First-principles data

Y3Sc2 intermetallic (C2/c) | PET-MAD-S 1.6 (machine-learned potential) | lowest q = 0 optical phonon frequency ν_opt (minus sign if imaginary) 73.37 cm⁻¹
Ta5Sn intermetallic (Cmmm) | PBEsol | lowest q = 0 optical phonon frequency ν_opt (minus sign if imaginary) 65.26 cm⁻¹
InTi4C2P (P-6m2) | PET-OMat-S (machine-learned potential) | lowest q = 0 optical phonon frequency ν_opt (minus sign if imaginary) 74.45 cm⁻¹
Mg3PtPd2Ga3 intermetallic (P-62m) | PBEsol | lowest q = 0 optical phonon frequency ν_opt (minus sign if imaginary) 81.15 cm⁻¹
potassium gold bromide (KAuBr3) (C2/m) | PBEsol | lowest q = 0 optical phonon frequency ν_opt (minus sign if imaginary) 23.57 cm⁻¹
Ni3Cu2Al3 intermetallic (P-1) | PBEsol | lowest q = 0 optical phonon frequency ν_opt (minus sign if imaginary) 92.31 cm⁻¹
yttrium aluminum oxide (YAlO3) (Pmc2_1) | SevenNet-l3i5 (machine-learned potential) | lowest q = 0 optical phonon frequency ν_opt (minus sign if imaginary) 110.5 cm⁻¹
GaIn4PAs4 (Cm) | PBEsol | lowest q = 0 optical phonon frequency ν_opt (minus sign if imaginary) 47.03 cm⁻¹
Cu7Al3 intermetallic (C2/m) | PBEsol | lowest q = 0 optical phonon frequency ν_opt (minus sign if imaginary) 91.01 cm⁻¹
ZrHfAsP (R3m) | PBEsol | lowest q = 0 optical phonon frequency ν_opt (minus sign if imaginary) 144.6 cm⁻¹
ZrTaCSn (P-3m1) | PET-OMAD-S (machine-learned potential) | lowest q = 0 optical phonon frequency ν_opt (minus sign if imaginary) 62.91 cm⁻¹
GaIn4P3As2 (Imm2) | PET-OMAD-S (machine-learned potential) | lowest q = 0 optical phonon frequency ν_opt (minus sign if imaginary) 45.77 cm⁻¹
titanium chromium carbide (Ti2Cr2C3) (R-3m) | MACE-MPA-0 (machine-learned potential) | lowest q = 0 optical phonon frequency ν_opt (minus sign if imaginary) 91.30 cm⁻¹
InGaAl3Sb5 (R3m) | PBEsol | lowest q = 0 optical phonon frequency ν_opt (minus sign if imaginary) 28.45 cm⁻¹
molybdenum rhenium selenide (MoReSe4) (Pmmn) | rVV10 | lowest q = 0 optical phonon frequency ν_opt (minus sign if imaginary) 21.71 cm⁻¹
strontium lead sulfide (Sr4PbS5) (I4/mmm) | PBEsol | lowest q = 0 optical phonon frequency ν_opt (minus sign if imaginary) 39.11 cm⁻¹
Rh2Co5 intermetallic (R-3m) | PBEsol | lowest q = 0 optical phonon frequency ν_opt (minus sign if imaginary) 63.25 cm⁻¹
tantalum aluminum oxide (Ta2AlO6) (P4_2/mnm) | PBEsol | lowest q = 0 optical phonon frequency ν_opt (minus sign if imaginary) -56.69 cm⁻¹
Hg2CdS2Se (Cmc2_1) | Stillinger-Weber (force field) | lowest q = 0 optical phonon frequency ν_opt (minus sign if imaginary) 59.59 cm⁻¹
Ag2MgGeO4 (I-4) | PBEsol | lowest q = 0 optical phonon frequency ν_opt (minus sign if imaginary) 26.99 cm⁻¹
HfPtPd2 intermetallic (I4/mmm) | PET-OMat-S (machine-learned potential) | lowest q = 0 optical phonon frequency ν_opt (minus sign if imaginary) 103.4 cm⁻¹
VCo3Ni3 (P63/m) | PBEsol | lowest q = 0 optical phonon frequency ν_opt (minus sign if imaginary) 162.5 cm⁻¹
mercury bismuth arsenide (HgBiAs) (R3m) | PET-OMAD-S (machine-learned potential) | lowest q = 0 optical phonon frequency ν_opt (minus sign if imaginary) 46.89 cm⁻¹
V5Pd7 intermetallic (C2/m) | MEAM (force field) | lowest q = 0 optical phonon frequency ν_opt (minus sign if imaginary) 74.08 cm⁻¹
V5Mo4Rh (P4/mmm) | MACE-MPA-0 (machine-learned potential) | lowest q = 0 optical phonon frequency ν_opt (minus sign if imaginary) 51.86 cm⁻¹
Ca3Zn (Pnma) | PET-MAD-S 1.6 (machine-learned potential) | lowest q = 0 optical phonon frequency ν_opt (minus sign if imaginary) 47.06 cm⁻¹
VMnAl2 intermetallic (F-43m) | SevenNet-0 (machine-learned potential) | lowest q = 0 optical phonon frequency ν_opt (minus sign if imaginary) 123.7 cm⁻¹
Ca6ZnAl intermetallic (I4/mmm) | PET-OMat-S (machine-learned potential) | lowest q = 0 optical phonon frequency ν_opt (minus sign if imaginary) 65.76 cm⁻¹
calcium ruthenium cobalt arsenide (CaRuCoAs2) (I-4m2) | MACE-MPA-0 (machine-learned potential) | lowest q = 0 optical phonon frequency ν_opt (minus sign if imaginary) 116.6 cm⁻¹
zirconium indium carbide (Zr6InC) (R-3) | PET-OMAD-S (machine-learned potential) | lowest q = 0 optical phonon frequency ν_opt (minus sign if imaginary) 116.8 cm⁻¹
La3Y2Au3 intermetallic (Immm) | PET-OMAD-S (machine-learned potential) | lowest q = 0 optical phonon frequency ν_opt (minus sign if imaginary) -26.70 cm⁻¹
Al2GeTe (I-42d) | PET-OMat-S (machine-learned potential) | lowest q = 0 optical phonon frequency ν_opt (minus sign if imaginary) 64.47 cm⁻¹